Simulation summary

With r²SCAN, we obtain for MgTa5Ir6 [Immm] a number of electrons in occupied 5d states per Ta atom of 3.9, a DOS-weighted average of E − E_F over occupied Ta 5d states of -3.34 eV, a number of electrons in occupied 5d states per Ir atom of 8.0 and a DOS-weighted average of E − E_F over occupied Ir 5d states of -3.67 eV.
With r2SCAN+rVV10, we obtain for La5CoBi2 [Pbam] a number of electrons in occupied 5d states per La atom of 2.2, a DOS-weighted average of E − E_F over occupied La 5d states of -1.66 eV, a number of electrons in occupied 4f states per La atom of 0.2, a DOS-weighted average of E − E_F over occupied La 4f states of -1.49 eV, a number of electrons in occupied 3d states per Co atom of 7.8 and a DOS-weighted average of E − E_F over occupied Co 3d states of -1.84 eV.
With r²SCAN, we obtain for KHS3 [P2_1] a number of electrons in occupied 3p states per K atom of 6.0, a K 3p-band center vs. VBM (occupied states) of -13.69 eV, a number of electrons in occupied 1s states per H atom of 0.6, a H 1s-band center vs. VBM (occupied states) of -6.41 eV, a number of electrons in occupied 3p states per S atom of 4.4 and a S 3p-band center vs. VBM (occupied states) of -3.46 eV.
Calculations on Pd4Cu5Al [P-1] with r²SCAN yield a number of electrons in occupied 4d states per Pd atom of 9.4, a DOS-weighted average of E − E_F over occupied Pd 4d states of -3.14 eV, a number of electrons in occupied 3d states per Cu atom of 9.8, a DOS-weighted average of E − E_F over occupied Cu 3d states of -2.53 eV, a number of electrons in occupied 3p states per Al atom of 2.3 and a DOS-weighted average of E − E_F over occupied Al 3p states of -4.13 eV.
Calculations on TlZnPdF6 [Imma] with r²SCAN yield a number of electrons in occupied 6s states per Tl atom of 1.9, a Tl 6s-band center vs. VBM (occupied states) of -3.67 eV, a number of electrons in occupied 6p states per Tl atom of 0.3, a Tl 6p-band center vs. VBM (occupied states) of -3.93 eV, a number of electrons in occupied 3d states per Zn atom of 9.9 and a Zn 3d-band center vs. VBM (occupied states) of -4.50 eV.
Calculations on Cs2Gd7SiCl18 [R-3] with r2SCAN+rVV10 yield a number of electrons in occupied 5p states per Cs atom of 6.0, a Cs 5p-band center vs. VBM (occupied states) of -9.79 eV, a number of electrons in occupied 5d states per Gd atom of 1.5, a Gd 5d-band center vs. VBM (occupied states) of -4.96 eV, a number of electrons in occupied 4f states per Gd atom of 7.1 and a Gd 4f-band center vs. VBM (occupied states) of -6.55 eV.
With r²SCAN, we obtain for LaMn4Sn6 [I-42m] a number of electrons in occupied 5d states per La atom of 2.2, a DOS-weighted average of E − E_F over occupied La 5d states of -2.49 eV, a number of electrons in occupied 4f states per La atom of 0.2, a DOS-weighted average of E − E_F over occupied La 4f states of -1.35 eV, a number of electrons in occupied 3d states per Mn atom of 5.8 and a DOS-weighted average of E − E_F over occupied Mn 3d states of -2.80 eV.
With r²SCAN, we obtain for Pt5Sn2 [P4/mmm] a number of electrons in occupied 5d states per Pt atom of 9.1, a DOS-weighted average of E − E_F over occupied Pt 5d states of -3.31 eV, a number of electrons in occupied 5s states per Sn atom of 1.4, a DOS-weighted average of E − E_F over occupied Sn 5s states of -8.45 eV, a number of electrons in occupied 5p states per Sn atom of 2.6 and a DOS-weighted average of E − E_F over occupied Sn 5p states of -4.61 eV.
With r²SCAN, we obtain for YNiIn6 [P4/mmm] a number of electrons in occupied 5p states per In atom of 2.1 and a DOS-weighted average of E − E_F over occupied In 5p states of -3.59 eV.
With r2SCAN+rVV10, we obtain for Tl4TeSe4 [C2/m] a number of electrons in occupied 6s states per Tl atom of 1.8, a DOS-weighted average of E − E_F over occupied Tl 6s states of -4.96 eV, a number of electrons in occupied 6p states per Tl atom of 1.2, a number of electrons in occupied 5s states per Te atom of 2.0, a DOS-weighted average of E − E_F over occupied Te 5s states of -11.69 eV and a number of electrons in occupied 5p states per Te atom of 3.2.
Calculations on Zr2Ni2Sn [P4_2/mnm] with r²SCAN yield a number of electrons in occupied 4d states per Zr atom of 3.2, a DOS-weighted average of E − E_F over occupied Zr 4d states of -2.42 eV, a number of electrons in occupied 3d states per Ni atom of 8.8, a DOS-weighted average of E − E_F over occupied Ni 3d states of -2.21 eV, a number of electrons in occupied 5s states per Sn atom of 1.3 and a DOS-weighted average of E − E_F over occupied Sn 5s states of -8.31 eV.
With r²SCAN, we obtain for CsSrRhO3 [C2/m] a number of electrons in occupied 5p states per Cs atom of 5.9, a DOS-weighted average of E − E_F over occupied Cs 5p states of -8.96 eV, a number of electrons in occupied 4d states per Rh atom of 7.3, a DOS-weighted average of E − E_F over occupied Rh 4d states of -3.37 eV, a number of electrons in occupied 2p states per O atom of 5.1 and a DOS-weighted average of E − E_F over occupied O 2p states of -3.45 eV.
Calculations on LaMg2VN4 [Pmn2_1] with r²SCAN yield a number of electrons in occupied 2p states per N atom of 4.3 and a N 2p-band center vs. VBM (occupied states) of -1.93 eV.
With r²SCAN, we obtain for Hf2NiPtCu2Al2 [P-4m2] a number of electrons in occupied 3d states per Cu atom of 9.7, a DOS-weighted average of E − E_F over occupied Cu 3d states of -3.53 eV, a number of electrons in occupied 3p states per Al atom of 2.6 and a DOS-weighted average of E − E_F over occupied Al 3p states of -3.46 eV.
With r²SCAN, we obtain for Al2GeSe4 [Cccm] a number of electrons in occupied 3p states per Al atom of 1.7, a number of electrons in occupied 4s states per Ge atom of 2.0, a Ge 4s-band center vs. VBM (occupied states) of -6.94 eV, a number of electrons in occupied 4p states per Ge atom of 1.6, a number of electrons in occupied 4p states per Se atom of 4.6 and a Se 4p-band center vs. VBM (occupied states) of -2.20 eV.
Calculations on Sr2PtGeN [P21/m] with r²SCAN yield a number of electrons in occupied 5d states per Pt atom of 9.3, a DOS-weighted average of E − E_F over occupied Pt 5d states of -3.28 eV, a number of electrons in occupied 4s states per Ge atom of 1.4, a DOS-weighted average of E − E_F over occupied Ge 4s states of -8.82 eV, a number of electrons in occupied 4p states per Ge atom of 2.6 and a DOS-weighted average of E − E_F over occupied Ge 4p states of -3.71 eV.
Calculations on Mn5Fe3 [Cmmm] with r²SCAN yield a number of electrons in occupied 3d states per Mn atom of 5.7, a DOS-weighted average of E − E_F over occupied Mn 3d states of -3.17 eV, a number of electrons in occupied 3d states per Fe atom of 6.8 and a DOS-weighted average of E − E_F over occupied Fe 3d states of -2.35 eV.
Calculations on Ba6As3P [P2_1/c] with r2SCAN+rVV10 yield a number of electrons in occupied 3p states per P atom of 5.0 and a P 3p-band center vs. VBM (occupied states) of -0.80 eV.
With r²SCAN, we obtain for SrZrPt2 [P4/mmm] a number of electrons in occupied 4d states per Zr atom of 3.0, a DOS-weighted average of E − E_F over occupied Zr 4d states of -3.25 eV, a number of electrons in occupied 5d states per Pt atom of 9.1 and a DOS-weighted average of E − E_F over occupied Pt 5d states of -3.41 eV.
Calculations on Sc2MgAg3 [P4/mmm] with r²SCAN yield a number of electrons in occupied 3d states per Sc atom of 1.9, a DOS-weighted average of E − E_F over occupied Sc 3d states of -1.79 eV, a number of electrons in occupied 4d states per Ag atom of 9.8 and a DOS-weighted average of E − E_F over occupied Ag 4d states of -5.35 eV.
Calculations on C14H14BrF3O2 [P-1] with r2SCAN+rVV10 yield a number of electrons in occupied 2p states per C atom of 2.7, a C 2p-band center vs. VBM (occupied states) of -5.14 eV, a number of electrons in occupied 1s states per H atom of 0.7, a H 1s-band center vs. VBM (occupied states) of -5.66 eV, a number of electrons in occupied 2p states per O atom of 4.5 and an O 2p-band center vs. VBM (occupied states) of -4.52 eV.
Calculations on Pt(NH3)2(OH)2Cl2 [P2_1/m] with r2SCAN+rVV10 yield a number of electrons in occupied 2p states per N atom of 4.2, a N 2p-band center vs. VBM (occupied states) of -6.17 eV, a number of electrons in occupied 1s states per H atom of 0.4, a H 1s-band center vs. VBM (occupied states) of -6.73 eV, a number of electrons in occupied 5d states per Pt atom of 7.8 and a Pt 5d-band center vs. VBM (occupied states) of -3.33 eV.
With r²SCAN, we obtain for Sc4NiRu2Zn [R-3m] a number of electrons in occupied 3d states per Zn atom of 9.9 and a DOS-weighted average of E − E_F over occupied Zn 3d states of -7.45 eV.
With r²SCAN, we obtain for La3Sc2 [R-3m] a number of electrons in occupied 5d states per La atom of 2.5, a DOS-weighted average of E − E_F over occupied La 5d states of -1.09 eV, a number of electrons in occupied 4f states per La atom of 0.1, a DOS-weighted average of E − E_F over occupied La 4f states of -0.66 eV, a number of electrons in occupied 3d states per Sc atom of 1.6 and a DOS-weighted average of E − E_F over occupied Sc 3d states of -0.77 eV.